Computed values

Calculations on ordered Mg0.25Zn0.75Se (space group Cm) with vdW-DF2 yield a transverse sound velocity v_t of the polycrystalline aggregate of 2.230 km s⁻¹ and a Θ_D (elastic) of 248.7 K.
With PBEsol, we obtain for hafnium germanate (space group Cmmm) a transverse sound velocity v_t of the polycrystalline aggregate of 3.825 km s⁻¹ and a Θ_D (elastic) of 570.2 K.
Calculations on wurtzite AlAs (space group P63mc) with MACE-MPA-0 (machine-learned potential) yield a transverse sound velocity v_t of the polycrystalline aggregate of 3.095 km s⁻¹ and a Θ_D (elastic) of 360.3 K. Experiment gives AlAs (cubic, F-43m) a Debye temperature of 417 K (300 K).
Calculations on Sn3SiO8 (space group Immm) with PBEsol yield a transverse sound velocity v_t of the polycrystalline aggregate of 3.757 km s⁻¹ and a Θ_D (elastic) of 561.1 K.